DFT results

compound & space group & functional & K$_0$ [GPa] \\
\hline
Rh-Pd compound RhPd$_2$ & P$\bar{3}$m1 & DFT-PBEsol & 233 \\
Nb-Mo compound Nb$_5$Mo & C2/m & r2SCAN+rVV10 & 190 \\